First-principles data

an As vacancy with added 2 H near the interface of Al2O3 on cation-terminated In0.5Ga0.5As(001), 2.0 Å into the In0.5Ga0.5As from interface 1, the upper cation-terminated (001) face of In0.5Ga0.5As against Al2O3 by HSE06 (remark: one site in one model; includes a wider rearrangement of the stack; the passivant doesn't stay bonded at the defect; its depth differs with its charge; not checked against measurements) → binding energy (positive if bound) relative to 2 separate atoms of interstitial H 7.3 Å into the In0.5Ga0.5As (Fermi level at the VBM of In0.5Ga0.5As) 1.54 eV